compound & system & method & remark & A_iso(¹¹⁵In) [MHz] & principal hyperfine parameter A_ii of ¹¹⁵In (smallest in magnitude) [MHz] & ¹¹⁵In HFCC (intermediate-magnitude principal component) [MHz] & ¹¹⁵In hyperfine coupling tensor principal component (largest in magnitude) [MHz] \\
\hline
amorphous InGaZnO4 & In atom (neighbours O at 2.05, 2.12, 2.14, 2.28 and 2.36 Å; H at 1.99 Å; nearest metal Zn at 2.94 Å; 1.99 Å from the defect) at an O vacancy holding one H (charge 0; as H on metal; the missing O was bonded to 3 In and 1 Zn; nearest metals Zn at 1.8 Å, In at 2.2 Å, In at 2.4 Å, In at 2.4 Å and Ga at 3.7 Å) & LAK on r²SCAN geometries & not checked against measurements; a learned potential made the glass; it may ionize in a larger cell; the isotropic part lacks core polarization; this form is never the stable one in HSE06 & 551 & 528 & 529 & 595 \\
amorphous In-Ga-Zn oxide (In:Ga:Zn = 1:2:1) & In atom (neighbours O at 2.13, 2.15, 2.16, 2.19, 2.20 and 2.26 Å; nearest metal Zn at 2.90 Å; 5.13 Å from the defect) at an O vacancy with one H 3.8 Å away (charge 0; as H on metal; the missing O was bonded to 1 In and 2 Ga; the metals nearest to the vacant site are In at 1.5 Å, Ga at 1.8 Å, Zn at 2.3 Å, Ga at 2.8 Å and Zn at 3.7 Å) & r2SCAN meta-GGA & not checked against measurements; a learned potential made the glass; this method's Ga and In couplings were 30 to 70% too small in two measured radicals; the isotropic part lacks core polarization; this form is never the stable one in HSE06 & 42.1 & 39.5 & 39.7 & 47.1 \\